DFT results

With rev-vdW-DF2, we obtain for CH₃CH₂CH₂CH₃(ads) → CH₃CH₂CH₂CH₂(ads) + H(ads) on RuAl(110) with mixed Al/Ru termination (remark: this method missed its lab check) an activation barrier from the adsorbed reactant of 0.64 eV and an energy of the transition state relative to the gas-phase reactant of -0.01 eV.

With optB88-vdW//rev-vdW-DF2, we obtain for the reaction SiH3CH3* → CH3* + SiH3* on Si-terminated MnP-type RhSi(011) (axes b < a < c) precovered with 4.4 CH2CHCH2 per nm² (1.58 nm² cell) (remark: the same calculation in rev-vdW-DF2 missed its lab check on clean surfaces' barriers; the barrier may be too high, as the path starts above the reactants' lowest state; the layer rearranges into a higher form than its reference, and a lower one may exist) an activation barrier from the adsorbed reactant of 4.54 eV and an energy of the transition state relative to the gas-phase reactant of 4.13 eV.

Calculations on the elementary step N₂H₄* → NH₂NH* + H* on Mo(321) precovered with 2.4 cyclopentadienyl groups per nm² (surface cell area 1.67 nm²) with RPBE//rev-vdW-DF2 (remark: the layer has a lower arrangement that the search missed) yield an activation barrier from the adsorbed reactant of 0.48 eV and a reverse activation barrier from the separately adsorbed products of 1.19 eV.

With optB88-vdW//rev-vdW-DF2, we obtain for the reaction chd* → cyclo[CH2CHCHCHCHCH]* + H* on Ru(0001) precovered with 5.9 Cl per nm² (1.02 nm² cell, chd: 1,3-cyclohexadiene) (remark: the same calculation in rev-vdW-DF2 missed its lab check on clean surfaces' barriers) an activation barrier from the adsorbed reactant of 0.24 eV, a reverse activation barrier from the separately adsorbed products of 0.56 eV and an energy of the transition state less that on the clean surface, both relative to the gas of 1.31 eV.

Calculations on the reaction IrCp(CO)2* → Ir(cyclo[CCHCHCHCH])(CO)2* + H* on Ir(111) precovered with 5.0 O per nm² (surface cell area 1.61 nm²) with RPBE//rev-vdW-DF2 (remark: an adsorbate's ring lies on the surface, and has nearly left its metal) yield an activation barrier from the adsorbed reactant of 0.54 eV.

Calculations on CH₃I* dissociation to CH₃* + I* at the (111) surface of platinum with rev-vdW-DF2 (remark: this method missed its lab check) yield an activation barrier from the adsorbed reactant of 0.61 eV and an energy of the transition state relative to the gas-phase reactant of -0.45 eV.

With optB88-vdW//rev-vdW-DF2, we obtain for dissociation of adsorbed SiIOC(CH₃)(CHC(CH₃)(O)) into adsorbed SiOC(CH₃)(CHC(CH₃)(O)) and an adsorbed I atom on the Co/Si-terminated (110) surface of CoSi₂ (remark: the same calculation in rev-vdW-DF2 missed its lab check; DFT didn't follow the whole path) an activation barrier from the adsorbed reactant of 0.35 eV.

With optB88-vdW//rev-vdW-DF2, we obtain for the reaction MoH2Cp2* → MoH2(Cp)* + (Cp)* on Si-terminated tetragonal MoSi2(112) precovered with 7.3 H per nm² (1.65 nm² cell) (remark: the same calculation in rev-vdW-DF2 missed its lab check on clean surfaces' barriers; the surface itself rearranges; the layer rearranges into a higher form than its reference, and a lower one may exist; DFT didn't follow the whole path) an activation barrier from the adsorbed reactant of 2.28 eV and an energy of the transition state relative to the gas-phase reactant of 0.83 eV.

With r²SCAN+rVV10//rev-vdW-DF2, we obtain for the reaction Ni(CO)4* → Ni(CO)3* + CO* on Al-terminated Ni2Al3(10-11) (remark: the same calculation in rev-vdW-DF2 missed its lab check) an activation barrier from the adsorbed reactant of 0.19 eV and an energy of the transition state relative to the gas-phase reactant of -2.27 eV.

Calculations on HfNCl* → HfCl* + N* on the Hf/N-terminated HfN(100) surface with optB88-vdW//rev-vdW-DF2 (remark: the same calculation in rev-vdW-DF2 missed its lab check) yield an activation barrier from the adsorbed reactant of 3.18 eV.

With RPBE//rev-vdW-DF2, we obtain for the reaction SiH₂I₂* → SiHI₂* + H* on Si-terminated PtSi(011) (axes b < a < c) precovered with 17.7 Pt per nm² (surface cell area 1.58 nm²) (remark: an adsorbed state may be short-lived; it may split as it lands; the saddle is mainly another motion than the bond's breaking) an activation barrier from the adsorbed reactant of 0.04 eV.

With optB88-vdW//rev-vdW-DF2, we obtain for the reaction ScCp3* → Sc(cyclo[CCHCHCHCH])Cp2* + H* on Al/Sc-terminated Al3Sc(111) precovered with 6.9 H per nm² (2.03 nm² cell) (remark: the same calculation in rev-vdW-DF2 missed its lab check on clean surfaces' barriers; the surface itself rearranges; the search may have missed a lower arrangement of the layer; only an estimate, as no saddle converged) an activation barrier from the adsorbed reactant of 0.60 eV and an energy of the transition state less that on the clean surface, both relative to the gas of -0.01 eV.